Simulation summary

(010)-oriented Ta2VO6 surface (C2/m, monoclinic), 5.6 Å thick film
functional: r2SCAN
surface energy σ: 1.23 J/m^2